DFT results

Formula; Space group; Case; Method; Result
ordered RhMo0.5W0.5O5; Pmm2, #25; -; r²SCAN; "DOS within ~0.4 eV of EF 0.279 states/eV per atom; spin polarization around the Fermi energy 16.02 %; largest atomic spin magnetic moment 0.318 μ_B"
Zr2AgAl2; P4/mbm, #127; neutral silver on the aluminum site (Ag_{Al}), 40-atom supercell; optB88-vdW; DOS within ~0.4 eV of EF 0.556 states/eV per atom
MgSc4RuGa2; R-3m; neutral Sc vacancy (14-fold site), 32-atom cell; r²SCAN+rVV10; DOS within ~0.4 eV of EF 0.457 states/eV per atom
Sc3GaO; P6_3/mmc, #194; -; LDA; DOS within ~0.4 eV of EF 0.806 states/eV per atom
YbPt2; Fd-3m; neutral Yb vacancy, 24-atom cell; v2-sregTM; DOS within ~0.4 eV of EF 0.532 states/eV per atom
TaTi2SiC4; P3m1, #156; germanium substitutional on carbon (Ge_{C}) (next to 3 Si and 1 Ta), 1/16 substitution; TASK; DOS within ~0.4 eV of EF 0.203 states/eV per atom
HfRuNiSi2; I-4m2, #119; neutral nickel on the hafnium site (Ni_{Hf}), 25-atom supercell; BLYP; DOS within ~0.4 eV of EF 0.476 states/eV per atom
Ba3Ge2Si2; Immm, #71; arsenic substitutional on silicon (As_{Si}), 1/10 substitution; N12; DOS within ~0.4 eV of EF 0.599 states/eV per atom
Ca2Rh3Zn; R-3m, #166; neutral rhodium on the zinc site (Rh_{Zn}), 24-atom supercell; PBEsol; DOS within ~0.4 eV of EF 0.770 states/eV per atom
Ni3Si4; R-3m, #166; -; TM; DOS within ~0.4 eV of EF 0.316 states/eV per atom
Y3AuAl3Si2; P31m; neutral Si vacancy, 27-atom cell; r²SCAN+SOC; DOS within ~0.4 eV of EF 0.418 states/eV per atom
TiTaN; P3m1, #156; zirconium substitutional on titanium (Zr_{Ti}), doped with 16.7% zirconium; PBEsol; DOS within ~0.4 eV of EF 0.341 states/eV per atom
ordered BaLaZr1.5Ti0.5N5; I4mm, #107; -; TASK; DOS within ~0.4 eV of EF 0.530 states/eV per atom
Ti3CrTe8; R-3m; -; optB88-vdW; "DOS within ~0.4 eV of EF 0.460 states/eV per atom; spin polarization around the Fermi energy 15.34 %; largest atomic spin magnetic moment 2.839 μ_B"
Y3InS; Cmcm, #63; -; PBEsol; DOS within ~0.4 eV of EF 0.743 states/eV per atom
Ni4ZnAl3; P4/mmm; Ga substituting for Al (site 1 of 2), 1 in 12; r²SCAN; DOS within ~0.4 eV of EF 0.463 states/eV per atom
ordered Sc2Hf2.5Zr0.5Co2; P1, #1; -; HSE12; DOS within ~0.4 eV of EF 0.707 states/eV per atom
Cu4Ge; I4/m, #87; -; HSEsol; DOS within ~0.4 eV of EF 0.193 states/eV per atom
TaVMoC2; R3m, #160; -; TASK; DOS within ~0.4 eV of EF 0.546 states/eV per atom
Ba2Rh3IrSn4; P-4m2, #115; cadmium substitutional on tin (Cd_{Sn}) (site 2 of 3), 1/16 substitution; r²SCAN; DOS within ~0.4 eV of EF 0.574 states/eV per atom
La9In3C2; P-3m1, #164; neutral carbon-site vacancy (V_{C}), 28-atom supercell; HSE06; DOS within ~0.4 eV of EF 0.709 states/eV per atom
PtPdCu6; P4/mmm; neutral Cu vacancy (next to 8 Cu, 2 Pd and 2 Pt), 32-atom cell; HISS; DOS within ~0.4 eV of EF 0.220 states/eV per atom
L12 Ni3Ge; Pm-3m; Au substituting for Ni, 4.17% Au; LDA; DOS within ~0.4 eV of EF 0.609 states/eV per atom
MgAgSb; I-4c2; Ge substituting for Sb, 1 in 8; PBEsol; DOS within ~0.4 eV of EF 0.204 states/eV per atom